Formula	Space group	Method	Result
K2TeBr4I2	C2/m	HSE06 hybrid DFT	computed E_g (direct) 2.792 eV; directionally averaged hole effective mass (harmonic mean) 1.576 m_0
ZnPb5Se6	C2/m	DFT (PBEsol)	computed E_g (direct) 0.721 eV
VZnAgO4	I-4	r2SCAN50	computed E_g (direct) 7.573 eV
Mg3Hg2Se4Te	Imm2	HSE06 hybrid DFT	computed E_g (direct) 1.139 eV